DFT results

Within r2SCAN ΔSCF on r2SCAN+rVV10 geometries, a surface Hf atom (bonded to 6 O, and to O of the adsorbate; 1.9 Å below the adsorbate-free surface's top heavy atom) beside reacted acetic acid (split into C2H3O2 (on Hf) and H (on O)) on (-111) face of monoclinic-phase HfO2 hydroxylated to 2.3 terminal and 2.3 bridging OH nm⁻² with 2.3 coadsorbed H2O nm⁻² (areal coverage of 0.76 per square nanometer) (remark: its lab check passed, but had no case like this; other products may be lower; less sure for a transition metal in a compound) is found to have a Hf 4f7/2 relative binding energy (substrate line set to zero) of 0.18 eV, an initial-state component of the Hf 4f7/2 binding energy shift with respect to the substrate line of 0.03 eV and a final-state contribution to the Hf 4f7/2 core-level shift relative to the substrate peak of 0.15 eV.